crystal; system; functional; remark; energy relative to the bulk cubic (fluorite, Fm-3m) phase and free H2O at 0 K [meV per cation]
self-standing CeO2(100) film of 6 cationic layers derived from the bulk Fm-3m fluorite structure; after adsorption of 2 H2O per 29 Å² on each of the two surfaces; r2SCAN on r2SCAN+rVV10 geometries; not checked against measurements; -13.9